Calculated properties

We ran rev-vdW-DF2 on Ni_ad on free-standing ML 2H-MoSe2 and found that its charge state with the lowest formation energy at midgap EF is 0.00 e.
We ran rev-vdW-DF2 on Al21Pd8 [I41/a] (remark: not checked against measurements; counts from a falsely ferromagnetic state of an element) and found that its Gibbs formation energy at 200 °C, harmonic phonons is -0.546 eV atom⁻¹, its Gibbs formation energy at 300 °C, harmonic phonons is -0.544 eV atom⁻¹ and its Gibbs formation energy at 400 °C, harmonic phonons is -0.542 eV atom⁻¹.
When the reaction CH3S* → CH3* + S* at a full inhibitor layer of methanethiol (bound by MeSH → CH3S* + ½ H2; 8.1 per nm²) on bare W(110) slab (simulation cell cross-section 1.48 nm²) is calculated with transition-state theory on r2SCAN+rVV10 (remark: this method missed its lab check on layers' densities and losses; a higher saddle may lie on the way; other bonds change too), the Arrhenius Ea of the forward reaction at 250 °C is 0.78 eV, the log10 of the forward pre-exponential factor (in s⁻¹) at 250 °C is 13.1, the log10 of the forward rate coefficient in s⁻¹ at 250 °C is 5.5 and the log10 of the gross forward rate per site in s⁻¹ at 250 °C, not corrected for the reverse reaction is 5.5.
We ran r2SCAN+rVV10 on a C atom (bonded to 3 H and C; C-C 1.52 Å; one of 2 alike) of intact adsorbed AlEt3 on Ru(0001) (clean surface) (0.99 nm⁻² coverage) (remark: partly dissociated, with a bond stretched by over 18%) and found that its shortest C–H bond length is 1.09 Å, its longest C–H bond is 1.11 Å and its height above the topmost non-hydrogen atom of the adsorbate-free surface is 2.9 Å.
When the reaction O-H* + Mo(NtBu)2(NMe2)2 → O-Mo(NtBu)2(NMe2)* + HNMe2 (Mo(NtBu)2(NMe2)2 = bis(tert-butylimido)bis(dimethylamido)molybdenum) at a full inhibitor layer of bis(dimethylamino)dimethylsilane (bound by SiMe2(NMe2)2 + H* → SiC4H12N* + C2H7N; 1.8 per nm²) on amorphous Al2O3 surface with an OH density of 7.2 nm⁻² (1.11 nm² supercell, gas pressure 10 Pa) is calculated with transition-state theory on r2SCAN+rVV10 (remark: not checked against measurements; an unconfirmed saddle; one patch of a glass that a learned potential made; the slab has a lower form; with estimated vibrations), the log10 of the rate constant of the reverse reaction in s⁻¹ at 250 °C is 9.5 and the decadic logarithm of the reaction probability per incident molecule at 250 °C is -15.6.
When gaseous PH(tBu) (name: (tert-butyl)hydridophosphorus) is calculated with ωB97X-D3(BJ), the center-to-ligand P-H separation is 1.426 Å, the center-to-ligand P-C separation is 1.863 Å and the bond angle ∠(C–P–H) is 96 deg.
When the gas-phase dissociation Rh(allyl)3⁺ → Rh(allyl)2 + allyl⁺ is calculated with ωB97M-V//ωB97X-D3(BJ) (remark: not checked against measurements), the 0 K dissociation energy is 3.04 eV.
We ran HSE06 on r2SCAN geometries on the recoil ejection of HfF from the surface of initially bare monoclinic HfO2(-111), then modified (O replaced by 2 F: 0.8 per nm²) (kick along the outward normal to the group HfF as a whole with ligands that it shared with its neighbours, which has 5 Hf-O, 1 Hf-F and 1 F-Hf bonds to the surface and whose Hf lies 1.23 Å below the highest atom, 1.31 nm² cell at 0 K) (remark: not checked against measurements) and found that its unrelaxed removal energy of neutral HfF (all atoms fixed) is 21.83 eV.
When Sc-doped SrTiO3 perovskite with 1 Sc on Ti sites and 1 interstitial hydrogen per 8 f.u. (lowest-energy configuration found, zero stress, space group P1, pseudocubic axes with a ≤ b ≤ c) is calculated with PBEsol on r2SCAN+rVV10 geometries (remark: not checked against measurements), the avg. Sc Born effective charge (BEC, aa component) is 4.79 e, the mean Born charge of scandium in the b direction is 5.08 e, the ⟨Z*cc⟩ of Sc is 5.17 e, the avg. O Born effective charge (BEC, aa component) is -3.01 e, the mean Born charge of oxygen in the b direction is -2.95 e and the ⟨Z*cc⟩ of O is -2.95 e.
We ran r2SCAN-D4//ωB97X-D3(BJ) on the gas-phase dissociation GeH2(tBu) → GeH2 + tBu (remark: not checked against measurements) and found that its D_0 is 1.77 eV.
When a Cl atom (in Cl2HHfO; bonded to Hf; one of 2 alike) of the adsorbed product of the step O-HfCl3* + H2O → O-HfCl2(OH)* + HCl (earlier: HfCl4 binds at O-H and loses Cl as HCl) on α-cristobalite SiO2(101) with 4.9 single silanols per nm² (coverage 0.61 per nm²) is calculated with r2SCAN+rVV10 (remark: the product may have lower forms), the r(Cl-Hf) is 2.34 Å and the height above the topmost non-hydrogen atom of the adsorbate-free surface is 2.9 Å.
When an In atom (bonded to 5 O; 3.90 Å from the defect) at an O vacancy holding one H (charge -1; as H on metal; the missing O was bonded to 1 In, 1 Ga and 2 Zn; nearest metals Ga at 2.0 Å, In at 2.1 Å, Zn at 2.3 Å, Zn at 2.4 Å and In at 3.6 Å) in amorphous InGaZnO4 is calculated with r²SCAN (remark: such values missed their lab check, which had only other elements; a learned potential made the glass; it may ionize in a larger cell; metals trap two of the electrons, and in HSE06 such forms are almost never as stable as charge +1), the ¹¹⁵In quadrupolar coupling constant C_Q is 157 MHz and the asymmetry parameter η of the electric field gradient tensor is 0.56.
When Hdmap adsorbed on Si-terminated NiSi2(111) (Hdmap: 1-dimethylamino-2-propanol) is calculated with rev-vdW-DF2 (remark: this method missed its lab check on binding energies), the harmonic Gibbs free energy of adsorption at 10 Pa and 200 °C is 0.34 eV, the harmonic Gibbs free energy of adsorption at 10 Pa and 300 °C is 0.62 eV and the harmonic Gibbs free energy of adsorption at 10 Pa and 400 °C is 0.88 eV.
We ran RPBE ΔSCF on r2SCAN+rVV10 geometries on a surface Mo atom (bonded to 10 Mo, and to O and N of the adsorbate; level with the adsorbate-free surface's top heavy atom) beside intact adsorbed NO on bare Mo(110) (coverage 0.89 per nm²) and found that its Mo 3d5/2 core-electron binding energy (CEBE) from EF on a scale anchored to one measured line is 228.02 eV and its molybdenum 3d5/2 core-electron binding energy shift (ΔCEBE) from the same level in the substrate is 0.12 eV.
We ran scalar-relativistic LDA on a two-atom system of uncharged F and Rh in free space (lowest-lying state found, measured from the free-atom dissociation limit) (remark: not checked against measurements) and found that its interatomic potential energy U(r) at r = 0.5 Å is 798.6 eV, its interatomic potential energy U(r) at r = 0.6 Å is 427.3 eV, its interatomic potential energy U(r) at r = 0.7 Å is 236.0 eV, its interatomic potential energy U(r) at r = 0.8 Å is 136.0 eV, its interatomic potential energy U(r) at r = 0.9 Å is 80.22 eV and its interatomic potential energy U(r) at r = 1 Å is 46.82 eV.
We ran scalar-relativistic r2SCAN on an isolated pair of neutral Kr and Zr atoms (lowest electronic state found, the interaction energy over the bare nuclei's repulsion) (remark: not checked against measurements; r2SCAN's free Zr atom has a configuration that isn't the lowest in CCSD(T)) and found that its Coulomb screening factor for atoms 2.8 Å apart is 1.43e-05 and its Coulomb screening factor for atoms 3 Å apart is 9.4e-07.
When single Sn atom on unsupported 1H-phase MoS2 monolayer with one Mo atom removed is calculated with HSE06+rVV10 on r2SCAN+rVV10 geometries (remark: the same calculation in r2SCAN+rVV10 missed its lab check), the E_sheet + E_free atom − E_sheet+atom at the most stable site is 6.67 eV, the penetration transition-state energy vs. free atom is -4.33 eV, the energy relative to an adatom on the pristine sheet at its deepest site is -5.51 eV and the energy of the penetration transition state referenced to the adatom on the pristine sheet is -3.17 eV.
When the reaction NH3(g) + CH3* → NH2* + CH4(g) (exchange with a surface group; the molecule's H atom bonds to the surface group's C atom, and the rest of the molecule stays on the surface) at a surface Ga atom on otherwise H-passivated GaN(0001) slab in which one In replaces the nearest like top-layer atom not bonded to the reactive site (θ(H) = 3/4, H adsorbed on a neighbouring Ga atom, in-plane cell area 1.05 nm²) is calculated with r2SCAN+rVV10 (remark: not checked against measurements), the adsorption energy before reaction (negative if bound) is -1.95 eV, the energy change on going from the separated reactants to the separated products is -0.79 eV and the energy of the adsorbed products relative to the separated reactants, before desorption is -0.68 eV.
When the aqueous conversion of [RuF(OH)3(H2O)2] (octahedral, triplet) to [RuF(OH)3(H2O)2] (octahedral, singlet) is calculated with LC-ωPBE-D3(BJ)/SMD//B3LYP-D4 with no outer waters (remark: not checked against measurements), the standard free energy change ΔG° at 25 °C is 47.2 kJ mol⁻¹.
When a surface Si atom (bonded to 3 Si, and to N of the adsorbate; 1.8 Å below the adsorbate-free surface's top heavy atom; one of 2 alike) beside reacted Sn(NMe2)4 (split into C4H12Cl2N2Sn (with Cl2 from the slab, with no bond to the surface) and 2 × C2H6N (on Si)) on Si(100)-(2×1), with one Cl on each dimer atom (coverage 0.85 per nm²) is calculated with r2SCAN+rVV10 (remark: other products may be lower), the shortest Si-Si bond distance is 2.38 Å, the d_max(Si–Si) is 2.42 Å and the Si–N bond length to the adsorbate is 1.71 Å.
We ran HSE06-D3//r2SCAN+rVV10 on Ti(OiPr)4 adsorbed on hydroxylated bixbyite Y2O3(111), with 3.1 bridging OH per nm² (coverage 0.52 per nm², intact) (remark: not checked against measurements) and found that its adsorption energy (negative if bound) is -3.43 eV.
When one Sn atom in place of Si at a (4,4) stacking fault (quadruple Shockley type) on the (0001) plane of CSi [P63mc] (4H polytype, Zhdanov notation read towards the Si face, charge state 0) is calculated with PBEsol on rescaled r2SCAN geometries (VASP) (remark: not checked against measurements), the segregation energy E_seg from a hexagonal site in the bulk to the site nearest the stacking-fault plane (negative values indicate attraction) is -0.003 eV.
We ran B3LYP-D4/C-PCM with no outer waters on [WF5(H2O)](aq) (octahedral structure, 2S + 1 = 2) and found that its highest normal-mode frequency (harmonic) is 3761 cm-1.
When a defect pair of substitutional carbon on the silicon site and substitutional carbon on the nitrogen site in β-N4Si3 (charge +2, C1 but nearly Cs symmetry, local vibrational mode: the highest of 3, shared by the defect's C and C) is calculated with r²SCAN, the mode kinetic energy fraction on the defect C with the shorter nearest-neighbor C–N distance is 0.61, the fraction of the mode's kinetic energy on the defect C atom that is farther from its nearest N is 0.21, the proportion of the vibrational mode's kinetic energy carried by an N neighbour 1.37 Å away from the C of the defect (greater share of 2 such neighbours) is 0.08, the fraction of the mode's kinetic energy on an N atom 1.37 Å from the defect's C (smaller fraction of 2 such atoms) is 0.07 and the angle between the c axis and the displacement of the defect C atom with the shorter nearest-N distance is 89 deg.